compound & space group & system & theory & remark & result \\
\hline
GeInS4Y & #4 & Br on the S site (site 1 of 4), 1 in every 16 substituted & r2SCAN & - & net spin moment of the cell 1 μB; largest spin moment on one atom 0.218 μB \\
S6TaW2 & #8 & neutral S monovacancy (site 2 of 6), 27-atom host supercell, chemical potentials taken from the elemental phases & optB88-vdW & doubtful: it includes the strain energy of another functional's geometry & defect formation energy 3.31 eV \\